{"compound": "thiospinel CuIr2S4(100) surface", "method": "the study of adsorption in HSE06 (starting from r²SCAN+rVV10's structures)", "remark": "on one of two sides that nearly tie", "HSE06 adsorption energy of S [eV]": 0.08, "difference in adsorption energies (H minus S) at the HSE06 level [eV]": -1.20}
{"compound": "Ca4SiTe2", "space_group": "I-42d", "method": "r²SCANh", "atomic volume [Å^3/atom]": 29.2}
{"compound": "CsBe2ScAl6V2O18", "space_group": "R-3m", "method": "r2SCAN", "atomic volume [Å^3/atom]": 11.8}
{"compound": "AgCuSc2O4", "space_group": "R-3m", "method": "r²SCAN+rVV10", "shear modulus G [GPa]": 41, "tensile modulus [GPa]": 114}